Task: estimate the DFT-r2SCAN result for CrPt6Sb (P4/mmm, No. 123).
Answer: net spin moment 0.49 μB per atom

Q: What does r2SCAN+U shifted to the HSE06 gap give for Ba2Nd2Fe4O11 (Cmmm, No. 65)?
A: The refractive index in the long-wavelength limit is 2.20, the high-frequency dielectric constant ε∞ is 4.83, the refractive index at a wavelength of 589 nm is 2.28, the Δn (long-wavelength limit) is 0.023, the birefringence value (Δn) at λ = 589 nm is 0.027 and the V-number is 18.

Q: What does DFT-r2SCAN give for Hf2ZrBi (P21/m, No. 11)?
A: The bare plasma frequency ωpl is 3.12 eV, the root mean square (RMS) electron velocity on the Fermi surface is 3.24 ×10⁵ m/s, the product of resistivity and mean free path is 17.5 ×10⁻¹⁶ Ω m², the smallest principal plasma frequency is 2.07 eV, the largest intraband plasma frequency is 3.73 eV and the best-axis ρλ is 12.8 ×10⁻¹⁶ Ω m².

Task: estimate the DFT-r2SCAN result for RaNH (I4mm, No. 107).
Answer: in-plane (ab) electron effective mass 0.27 m_0 and electron effective mass along the c axis 0.25 m_0

Q: What does DFT-r2SCAN give for PtCuZn2 (Pmmn, No. 59)?
A: The worst-axis resistivity scaling figure of merit ρ0 × λ is 13.2 ×10⁻¹⁶ Ω m².

Task: estimate the DFT-r2SCAN result for TmCd2 (P6/mmm, No. 191).
Answer: electric field gradient Vzz at Cd 13.2 ×10²¹ V/m² and quadrupole asymmetry parameter for cadmium 0.00

Task: estimate the DFT-r2SCAN result for Pd5P2 (C2/c, No. 15).
Answer: bulk modulus K 154 GPa

Task: estimate the DFT-HSE06 result for Cs2MnF6 (Fm-3m).
Answer: calculated energy band gap 5.56 eV

Task: estimate the DFT-r2SCAN result for Zr3Zn2 (P4/mmm, No. 123).
Answer: unscreened Drude plasma energy 2.80 eV, minimum unscreened plasma energy over polarizations 1.39 eV, lowest plasmon excitation energy 15.47 eV, solar absorptance at zero transmittance 43 %, luminous transmittance of a 10 nm thick film 20 % and width of the hyperbolic region 0.00 eV

Q: What does DFT-r2SCAN give for TiAl (Cmcm)?
A: The atomic volume is 16.3 Å^3/atom.

Task: estimate the r2SCAN+rVV10 result for Tl2Sr2USe6 (C2/m, No. 12).
Answer: E_hull 79 meV per atom, cohesion energy 4.17 eV/atom, mass per unit volume 6.02 g/cm3 and E_form (SOC) -1.365 eV/atom

Task: estimate the r2SCAN+rVV10 result for LaRuSb3 (Pbcm, No. 57).
Answer: La 5d PDOS at EF (states/eV/La atom) 0.40, La 4f PDOS at EF (states/eV/La atom) 0.10, Ru 4d PDOS at EF (states/eV/Ru atom) 0.95, Sb 5s PDOS at EF (states/eV/Sb atom) 0.038 and Sb 5p PDOS at EF (states/eV/Sb atom) 0.27

Task: estimate the DFT-r2SCAN result for Ni3IrSb8 (P2/m, No. 10).
Answer: C44 41.8 GPa, C55 77.6 GPa, C66 66.7 GPa, C15 -0.4 GPa, C25 0.8 GPa and C35 -0.3 GPa

Task: estimate the DFT-r2SCAN result for PdAlPaO6 (P312, No. 149).
Answer: calculated Eg^dir 2.03 eV and calculated band gap with SOC 2.00 eV

Q: What does r2SCAN+rVV10 give for Ba5GaI5 (C2/m)?
A: The worst-axis resistivity scaling figure of merit ρ0 × λ is 351 ×10⁻¹⁶ Ω m².

Q: What does DFT-r2SCAN give for Sc5TiIr6 (Immm, No. 71)?
A: The position of the reflectivity dip is 460 nm and the reflectivity at the dip is 37 %.

Task: estimate the r2SCAN+rVV10 shifted to the HSE06 gap result for C14H10F6N6 (C2/c, No. 15).
Answer: photon energy at which the direct absorption coefficient reaches 1 μm⁻¹ 4.24 eV, calculated absorption onset energy minus bandgap 0.04 eV, photon energy at which the direct absorption coefficient reaches 10 μm⁻¹ 4.36 eV, α_direct at λ = 589 nm 0.00 per μm and theoretical maximum power conversion efficiency of a 0.5 μm thick solar cell from direct absorption 0.0 %

Q: What does r2SCAN+U give for Bi2CuO4 (I4/mmm, No. 139)?
A: The electric field gradient Vzz at Bi is -5.68 ×10²¹ V/m², the quadrupole asymmetry parameter for bismuth is 0.00, the Bi quadrupolar coupling constant CQ (absolute value) is 57.9 MHz, the highest Bi NQR frequency is 9.65 MHz, the electric field gradient Vzz at Cu is -5.02 ×10²¹ V/m² and the quadrupole asymmetry parameter for copper is 0.00.

Task: estimate the r2SCAN+rVV10 result for K2CaZr(C2O4)4·8H2O (I-4, No. 82).
Answer: average Bader charge of K 0.89 e, average Bader charge of Ca 1.66 e, average Bader charge of Zr 2.74 e, average Bader charge of H 0.62 e, average Bader charge of C 1.75 e and average Bader charge of O -1.25 e

Q: What does r2SCAN with spin–orbit coupling give for Cs2AgAlSb2 (Ibam, No. 72)?
A: The r²SCAN energy gap with spin-orbit interaction is 0.26 eV.

Task: estimate the r2SCAN+rVV10 result for KLiPtCl6 (P312, No. 149).
Answer: atomic volume 25.9 Å^3/atom

Q: What does r2SCAN+U shifted to the HSE06 gap give for Li6MnFe(CO3)2(PO4)2 (Pm, No. 6)?
A: The photon energy at which the direct absorption coefficient reaches 1 μm⁻¹ is 5.88 eV, the calculated absorption onset energy minus bandgap is 1.54 eV, the photon energy at which the direct absorption coefficient reaches 10 μm⁻¹ is 6.28 eV, the α_direct at λ = 589 nm is 0.00 per μm and the theoretical maximum power conversion efficiency of a 0.5 μm thick solar cell from direct absorption is 0.0 %.

Q: What does DFT-r2SCAN give for Ti5NbN6 (C2/m, No. 12)?
A: The ε″ (interband, 3 eV) is 2.0 and the ε″ (interband, 5 eV) is 5.3.

Task: estimate the DFT-r2SCAN result for PrCr2B6 (Immm, No. 71).
Answer: minimum B–B interatomic distance 1.77 Å, closest Cr–B contact distance 2.15 Å and closest Pr–B contact distance 2.87 Å

Task: estimate the r2SCAN+rVV10 result for C4H6ON2S2 (P-1, No. 2).
Answer: per-atom electron population of the occupied C(2p) states 2.6, DOS-weighted average of E − E_VBM over occupied C 2p states -5.51 eV, per-atom electron population of the occupied H(1s) states 0.7, DOS-weighted average of E − E_VBM over occupied H 1s states -5.87 eV, per-atom electron population of the occupied O(2p) states 4.3 and DOS-weighted average of E − E_VBM over occupied O 2p states -5.49 eV

Q: What does HSE06 with spin–orbit coupling give for Cu2HgGeTe3S (Cm)?
A: The conduction-band effective mass is 0.19 m_0.

Task: estimate the DFT-r2SCAN result for ScAm2TaO6 (P21/c, No. 14).
Answer: ΔHf -3.34 eV/atom

Q: What does DFT-r2SCAN give for Sc5As4S (I4/m, No. 87)?
A: The unscreened Drude plasma energy is 3.53 eV, the lowest plasmon excitation energy is 0.90 eV, the above-plasmon transparency window width is 0.00 eV, the solar absorptance at zero transmittance is 60 %, the luminous transmittance of a 10 nm thick film is 36 % and the width of the hyperbolic region is 0.00 eV.

Q: What does r2SCAN+rVV10 give for K2Ag2ZrSe4 (C222)?
A: The electric field gradient Vzz at K is 0.58 ×10²¹ V/m², the quadrupole asymmetry parameter for potassium is 0.88, the K quadrupolar coupling constant CQ (absolute value) is 0.847 MHz, the highest K NQR frequency is 0.475 MHz, the electric field gradient Vzz at Zr is -0.39 ×10²¹ V/m² and the quadrupole asymmetry parameter for zirconium is 0.82.

Q: What does DFT-r2SCAN give for Hf2Zr8MnSb5 (I422, No. 97)?
A: The density of states at the Fermi energy including spin-orbit interaction is 0.68 per eV per atom.

Task: estimate the DFT-r2SCAN result for HfZr3P4 (Pm-3m).
Answer: ε″ (interband, 0.5 eV) 32, ε″ (interband, 0.75 eV) 16, ε″ (interband, 1 eV) 12, ε″ (interband, 1.25 eV) 9.9, ε″ (interband, 1.5 eV) 7.3 and ε″ (interband, 2 eV) 6.4

Q: What does r2SCAN+rVV10 give for C16H12BClN2 (P21)?
A: The per-atom electron population of the occupied C(2p) states is 2.7, the DOS-weighted average of E − E_VBM over occupied C 2p states is -5.69 eV, the per-atom electron population of the occupied H(1s) states is 0.6, the DOS-weighted average of E − E_VBM over occupied H 1s states is -6.98 eV, the per-atom electron population of the occupied B(2p) states is 1.5 and the DOS-weighted average of E − E_VBM over occupied B 2p states is -5.72 eV.